HSE12s predicts that Ag<sub>2</sub>CuC<sub>3</sub>N<sub>3</sub>S<sub>3</sub> (space group Cm) ((001) biaxial strain, ε = +3.6%) has a mean atomic volume of 23.0 A^3/atom.